Relaxed structures from a DFT study of RuO4 adsorbed on Si0.5Ge0.5(100), with OH on each dimer's Si and H on its Ge, on alternate sides of the row

They can include metastable forms and reference structures, such as a clean host or a free molecule. Learned potentials proposed many of the starting structures, and made any amorphous part.

A slab (Ge28H24O8RuSi28), relaxed in r2SCAN+rVV10 with the first 32 atoms held:
89
Lattice="11.0667 0 0 0 11.0667 0 0 0 28" pbc="T T F"
H 3.598 0.842 5.015
H 9.121 0.841 5.006
H 4.704 1.916 5.021
H 10.257 1.954 5.036
H 0.807 3.582 5.037
H 6.372 3.599 5.017
H 1.93 4.685 5.029
H 7.483 4.721 5.046
H 9.133 6.326 5.044
H 3.584 6.371 5
H 4.724 7.489 5.036
H 10.237 7.505 5.044
H 0.831 9.102 5.049
H 6.342 9.119 5.042
H 1.928 10.234 5.017
H 7.467 10.225 5.018
Ge 2.767 0 5.959
Ge 8.3 0 5.959
Si 0 2.767 5.959
Ge 5.533 2.767 5.959
Ge 2.767 5.533 5.959
Si 8.3 5.533 5.959
Si 0 8.3 5.959
Si 5.533 8.3 5.959
Si 1.383 1.383 7.343
Ge 6.917 1.383 7.343
Si 4.15 4.15 7.343
Ge 9.683 4.15 7.343
Si 1.383 6.917 7.343
Si 6.917 6.917 7.343
Ge 4.15 9.683 7.343
Ge 9.683 9.683 7.343
Ge 0.012 0.021 8.749
Si 2.72 2.816 8.67
Si 0.049 5.515 8.702
Ge 5.534 5.534 8.744
Ge 2.758 8.271 8.748
Si 8.255 8.304 8.683
Si 5.545 11.051 8.715
Ge 8.328 2.75 8.782
Ge 4.112 1.398 9.978
Ge 9.692 6.934 9.982
Si 1.382 4.151 10.134
Si 6.956 4.171 10.096
Si 1.401 9.687 10.071
Si 9.706 1.371 10.177
Ge 6.893 9.653 10.159
Ge 4.136 6.903 10.252
Ge 5.504 2.801 11.377
Si 8.314 5.611 11.381
Ge 11.061 8.325 11.403
Si 2.781 11.053 11.352
Si 0.087 2.689 11.497
Si 5.536 8.291 11.644
Ge 8.328 11.061 11.594
Ge 2.66 5.531 11.688
Ge 9.501 3.974 12.683
Si 1.468 1.274 12.822
Si 4.054 9.736 12.83
Ge 6.748 1.351 12.884
Si 7.011 6.863 12.885
Si 9.764 9.659 12.888
Ge 4.197 4.107 12.979
Ge 1.144 6.958 13.054
Si 4.95 0.394 14.12
Ge 3.259 2.175 14.148
Ge 7.669 3.223 14.099
Si 6.062 5.081 14.14
Ge 2.239 8.866 14.116
Si 0.491 10.601 14.084
Ge 8.731 7.943 14.18
O 10.484 4.692 14.276
Si 10.512 6.373 14.838
H 10.139 4.157 15.013
H 8.289 2.92 15.482
H 8.111 8.504 15.47
H 2.807 2.495 15.583
H 2.685 8.607 15.56
O 5.345 10.907 15.627
O 11.036 11.048 15.592
O 5.679 5.474 15.696
O 0.662 6.657 15.967
H 5.823 0.429 16.216
H 6.373 5.886 16.221
O 9.525 5.931 16.219
H 0.631 0.114 16.276
Ru 10.799 6.23 17.58
O 0.287 4.774 18.196
O 10.392 7.616 18.427

A slab (Ge28H24O8RuSi28), relaxed in r2SCAN+rVV10 with the first 32 atoms held:
89
Lattice="11.0667 0 0 0 11.0667 0 0 0 28" pbc="T T F"
H 3.598 0.842 5.015
H 9.121 0.841 5.006
H 4.704 1.916 5.021
H 10.257 1.954 5.036
H 0.807 3.582 5.037
H 6.372 3.599 5.017
H 1.93 4.685 5.029
H 7.483 4.721 5.046
H 9.133 6.326 5.044
H 3.584 6.371 5
H 4.724 7.489 5.036
H 10.237 7.505 5.044
H 0.831 9.102 5.049
H 6.342 9.119 5.042
H 1.928 10.234 5.017
H 7.467 10.225 5.018
Ge 2.767 0 5.959
Ge 8.3 0 5.959
Si 0 2.767 5.959
Ge 5.533 2.767 5.959
Ge 2.767 5.533 5.959
Si 8.3 5.533 5.959
Si 0 8.3 5.959
Si 5.533 8.3 5.959
Si 1.383 1.383 7.343
Ge 6.917 1.383 7.343
Si 4.15 4.15 7.343
Ge 9.683 4.15 7.343
Si 1.383 6.917 7.343
Si 6.917 6.917 7.343
Ge 4.15 9.683 7.343
Ge 9.683 9.683 7.343
Si 2.724 2.796 8.686
Si 0.049 5.511 8.715
Ge 5.539 5.522 8.72
Ge 2.742 8.296 8.741
Si 8.284 8.293 8.679
Si 5.523 11.061 8.703
Ge 0.006 0.047 8.764
Ge 8.329 2.741 8.782
Ge 4.103 1.379 10.03
Ge 9.697 6.922 10.024
Si 1.358 4.102 10.144
Si 6.931 4.144 10.072
Si 1.41 9.731 10.09
Ge 6.901 9.672 10.082
Si 9.708 1.393 10.213
Ge 4.155 6.926 10.181
Ge 5.531 2.76 11.409
Si 8.301 5.524 11.354
Ge 0.02 8.376 11.429
Ge 8.263 0.019 11.55
Si 5.586 8.296 11.539
Si 2.798 11.024 11.456
Si 0.008 2.737 11.609
Ge 2.704 5.524 11.571
Si 6.962 6.817 12.779
Si 9.573 9.567 12.819
Si 4.225 9.717 12.819
Si 1.515 1.344 12.876
Ge 4.254 4.197 12.9
Ge 9.645 4.248 12.887
Ge 6.873 1.45 12.965
Ge 1.303 6.996 12.961
O 0.877 0.371 14.128
Si 6.074 5.12 14.116
Ge 8.707 7.745 14.079
Si 5.267 0.246 14.231
Ge 3.034 2.591 14.197
Ge 7.768 3.368 14.179
Si 10.507 6.083 14.163
Ge 2.808 8.437 14.236
Si 10.485 10.713 14.576
O 4.168 1.31 14.795
O 9.41 0.757 15.08
H 3.655 7.478 15.118
H 2.394 3.094 15.499
H 8.288 8.176 15.489
O 5.97 10.578 15.52
H 8.112 3.095 15.648
Ru 1.953 10.232 15.648
O 5.751 5.531 15.683
O 10.833 5.591 15.708
O 0.053 9.772 15.738
H 5.135 6.26 15.818
H 9.379 1.017 16.005
H 11.005 6.287 16.349
H 5.364 10.423 16.255
O 3.011 10.506 16.885

A slab (Ge28H24O4Si28), relaxed in r2SCAN+rVV10 with the first 32 atoms held:
84
Lattice="11.0667 0 0 0 11.0667 0 0 0 28" pbc="T T F"
H 3.598 0.842 5.015
H 9.121 0.841 5.006
H 4.704 1.916 5.021
H 10.257 1.954 5.036
H 0.807 3.582 5.037
H 6.372 3.599 5.017
H 1.93 4.685 5.029
H 7.483 4.721 5.046
H 9.133 6.326 5.044
H 3.584 6.371 5
H 4.724 7.489 5.036
H 10.237 7.505 5.044
H 0.831 9.102 5.049
H 6.342 9.119 5.042
H 1.928 10.234 5.017
H 7.467 10.225 5.018
Ge 2.767 0 5.959
Ge 8.3 0 5.959
Si 0 2.767 5.959
Ge 5.533 2.767 5.959
Ge 2.767 5.533 5.959
Si 8.3 5.533 5.959
Si 0 8.3 5.959
Si 5.533 8.3 5.959
Si 1.383 1.383 7.343
Ge 6.917 1.383 7.343
Si 4.15 4.15 7.343
Ge 9.683 4.15 7.343
Si 1.383 6.917 7.343
Si 6.917 6.917 7.343
Ge 4.15 9.683 7.343
Ge 9.683 9.683 7.343
Ge 0.008 0.031 8.747
Si 2.719 2.814 8.67
Si 0.046 5.518 8.702
Ge 5.539 5.531 8.741
Ge 2.759 8.272 8.748
Si 8.256 8.3 8.685
Si 5.549 11.047 8.714
Ge 8.331 2.746 8.784
Ge 4.115 1.394 9.973
Ge 9.689 6.93 9.99
Si 1.371 4.145 10.131
Si 6.962 4.17 10.095
Si 1.4 9.699 10.057
Si 9.704 1.371 10.191
Ge 4.15 6.907 10.246
Ge 6.898 9.652 10.164
Si 2.784 11.051 11.346
Ge 5.513 2.791 11.368
Si 8.315 5.601 11.393
Ge 11.057 8.349 11.387
Si 0.075 2.7 11.515
Ge 8.339 11.042 11.612
Ge 2.678 5.517 11.659
Si 5.552 8.283 11.653
Ge 9.485 3.979 12.727
Si 1.466 1.269 12.812
Si 4.063 9.732 12.824
Ge 6.746 1.339 12.883
Si 7.037 6.864 12.904
Si 9.755 9.621 12.924
Ge 4.197 4.094 12.959
Ge 1.172 6.962 12.987
Si 4.948 0.389 14.115
Ge 3.257 2.168 14.135
Ge 7.633 3.218 14.111
Si 6.039 5.091 14.123
Ge 2.241 8.863 14.091
Si 0.493 10.597 14.071
Ge 8.843 7.818 14.223
O 10.38 4.741 14.318
Si 10.823 6.418 14.885
H 10.147 4.173 15.065
H 8.247 2.922 15.502
H 8.188 8.412 15.492
H 2.65 8.557 15.542
H 2.811 2.494 15.574
O 5.345 10.915 15.631
O 0.018 11.053 15.597
O 5.639 5.497 15.678
H 6.043 6.292 16.036
H 0.719 0.199 16.219
H 5.893 0.423 16.172

A slab (Ge28H24O4Si28), relaxed in r2SCAN+rVV10 with the first 32 atoms held:
84
Lattice="11.0667 0 0 0 11.0667 0 0 0 28" pbc="T T F"
H 3.598 0.842 5.015
H 9.121 0.841 5.006
H 4.704 1.916 5.021
H 10.257 1.954 5.036
H 0.807 3.582 5.037
H 6.372 3.599 5.017
H 1.93 4.685 5.029
H 7.483 4.721 5.046
H 9.133 6.326 5.044
H 3.584 6.371 5
H 4.724 7.489 5.036
H 10.237 7.505 5.044
H 0.831 9.102 5.049
H 6.342 9.119 5.042
H 1.928 10.234 5.017
H 7.467 10.225 5.018
Ge 2.767 0 5.959
Ge 8.3 0 5.959
Si 0 2.767 5.959
Ge 5.533 2.767 5.959
Ge 2.767 5.533 5.959
Si 8.3 5.533 5.959
Si 0 8.3 5.959
Si 5.533 8.3 5.959
Si 1.383 1.383 7.343
Ge 6.917 1.383 7.343
Si 4.15 4.15 7.343
Ge 9.683 4.15 7.343
Si 1.383 6.917 7.343
Si 6.917 6.917 7.343
Ge 4.15 9.683 7.343
Ge 9.683 9.683 7.343
Si 2.723 2.809 8.674
Si 0.047 5.518 8.703
Ge 5.538 5.528 8.721
Ge 2.755 8.275 8.741
Si 8.258 8.305 8.689
Si 5.547 11.05 8.715
Ge -0.001 0.042 8.761
Ge 8.333 2.739 8.787
Ge 4.118 1.391 9.987
Ge 9.662 6.904 9.993
Si 1.365 4.133 10.13
Si 6.936 4.158 10.066
Si 1.396 9.696 10.057
Si 9.715 1.396 10.225
Ge 4.165 6.913 10.215
Ge 6.905 9.67 10.166
Ge 5.535 2.775 11.38
Si 8.28 5.54 11.365
Ge 11.053 8.326 11.377
Si 2.768 11.056 11.352
Si 0.033 2.769 11.568
Ge 2.731 5.49 11.612
Si 5.54 8.3 11.628
Ge 8.338 11.062 11.635
Si 1.452 1.296 12.805
Si 6.982 6.84 12.845
Si 4.09 9.769 12.822
Ge 6.838 1.435 12.946
Ge 9.635 4.228 12.856
Ge 1.288 6.974 12.936
Si 9.767 9.612 12.92
Ge 4.222 4.088 12.961
Si 5.01 0.442 14.112
Ge 3.259 2.167 14.131
Si 6.076 5.071 14.14
Si 10.518 6.035 14.145
Ge 8.792 7.783 14.12
Ge 2.256 8.895 14.101
Si 0.487 10.619 14.074
Ge 7.785 3.317 14.175
H 2.82 2.487 15.574
H 8.192 2.978 15.615
H 8.372 8.145 15.554
H 2.669 8.565 15.556
O 0.044 11.065 15.61
O 5.492 11.065 15.637
O 5.772 5.462 15.723
O 10.852 5.489 15.674
H 5.153 6.178 15.883
H 0.496 0.76 15.984
H 4.852 10.586 16.17
H 11.01 6.153 16.351
